Computed values

CuGaCl4 (space group Cmmm), at 8 GPa by rev-vdW-DF2 (remark: doubtful: the gap is so narrow that the bands may be inverted) → mean electron effective mass 0.53 m_e